First-principles data

r2SCAN meta-GGA run on Ga2 Ir3 Sn2 (I4/mmm, tetragonal), (001) slab finished: surface energy = 0.09 J/m²
r2SCAN meta-GGA run on Pb5 Sn4 Te10 (C2/m, monoclinic), (101̄) slab finished: surface energy = 0.27 J/m²
r2SCAN+rVV10 run on inverse perovskite Ba₃PbN, (110) slab finished: surface energy = 0.53 J/m²
DFT (PBE) run on B2 CoBe, (110) slab, spin-paired calculation finished: surface energy = 2.80 J/m²
r2SCAN+rVV10 run on Al3 B1 C1 (P6₃/mmc, hexagonal), (112̄0) slab finished: surface energy = 2.30 J/m²
r2SCAN+rVV10 run on I1 In1 Te1 (P2₁/c, monoclinic), (201̄) slab finished: surface energy = 0.18 J/m²
r2SCAN meta-GGA run on N1 Sb2 Th2 (P3̄m1, trigonal), (0001) slab finished: surface energy = 0.07 J/m²
DFT (PBE) run on tiemannite (HgSe), (001) slab, a different cut finished: surface energy = 0.89 J/m²
vdW-DF3-opt2 run on Cs₂AgBiCl₆ double perovskite, (111) slab finished: surface energy = 0.25 J/m²
r2SCAN meta-GGA run on C1 La1 Ru3 (Pm3̄m, cubic), (110) slab finished: surface energy = 1.85 J/m²
r2SCAN meta-GGA run on Mo1 P2 (C2/m, monoclinic), (101̄) slab finished: surface energy = 1.38 J/m²
r2SCAN+rVV10 run on YbPdBi (F-43m), (100) surface finished: surface energy = 1.12 J/m²
DFT (PBE) run on Os1 Pa1 (Pm3̄m, cubic), (211) slab finished: surface energy = 1.18 J/m²
r2SCAN+rVV10 run on H1 K1 S1 Si1 (C2/m, monoclinic), (100) slab finished: surface energy = 0.24 J/m²
DFT (PBE) run on CuBe2 (Fd-3m), (111) surface finished: surface energy = 2.29 J/m²
r2SCAN+rVV10 run on H4 Pd3 (Fm3̄m, cubic), (100) slab finished: surface energy = 1.04 J/m²
r2SCAN+rVV10 run on K1 P2 Ru2 (I4/mmm, tetragonal), (001) slab, a different cut finished: surface energy = 0.73 J/m²
DFT (PBE) run on B11 ZrAg (P4/nmm, tetragonal), (001) slab finished: surface energy = 1.08 J/m²
DFT (PBE) run on Ba5LaBi3 (Fmmm), (001) surface finished: surface energy = 0.28 J/m²
r2SCAN meta-GGA run on La3 Lu5 Ni8 (Pm3̄m, cubic), (110) slab, spin-paired calculation finished: surface energy = 1.00 J/m²
r2SCAN+rVV10 run on P1 S4 Y1 (P1̄, triclinic), (010) slab finished: surface energy = 0.24 J/m²
r2SCAN+rVV10 run on B2 C2 Ca1 (I4/mcm, tetragonal), (103) slab finished: surface energy = 1.69 J/m²
r2SCAN+rVV10 run on K1 Pt4 Rb1 (F4̄3m, cubic), (111) slab finished: surface energy = 1.02 J/m²
r2SCAN meta-GGA run on Hf1 P1 Se1 (Pnma, orthorhombic), (001) slab finished: surface energy = 0.05 J/m²